First-principles data

monoclinic HfO2, pair made of titanium on the hafnium site and sulfur on the oxygen site (Ti_Hf–S_O), charge -2, spin 1, on the O site with 3 Hf at a mean 2.08 Å, about C1 symmetry, nucleus: O with 3 Hf at 2.10 to 2.15 Å and 1 Ti at 2.22 Å, 2.22 Å from the atom with the most spin; HSE06 (remark: the sign means little, as η is near 1); e²qQ/h for ¹⁷O 0.86 MHz; asymmetry parameter η 0.90